First-principles data

* B-Ta2O5, Co interstitial: DFT-HSE06 (remark: further charges may be stable) emission FWHM at 300 K for hole capture in charge state +1 0.68 eV
* Li2CN2 in I4/mmm, Ca on the Li site: r2SCAN with HSE06 band edges emission FWHM at 300 K for hole capture in charge state 0 0.61 eV